At the HSE06+BSE level, Ca₂VAsO₇ in #8 (under uniaxial strain of -0.5% in the [100] direction) shows a binding energy of the lowest direct exciton of 2.517 eV, an energy of the lowest bright exciton of 3.459 eV and a refractive index at 589 nm with excitons of 1.874.

According to HSE06+BSE, HfSiO₄ in #141 ((100)-plane biaxial strain: +2%, cell clamped out of plane) (remark: doubtful: the k-points may have missed a band edge, or a crossing of bands) has a binding energy of the lowest direct exciton of 1.025 eV.

According to HSE06+BSE, Ba₂LaNbO₆ in #87 (remark: doubtful) has a binding energy of the lowest direct exciton of 0.627 eV, an energy of the lowest bright exciton of 4.273 eV and a refractive index at 589 nm with excitons of 2.233.

At the HSE06+BSE level, fergusonite LuTaO₄ in #15 (remark: doubtful) shows a binding energy of the lowest direct exciton of 0.814 eV and a refractive index at 589 nm with excitons of 2.194.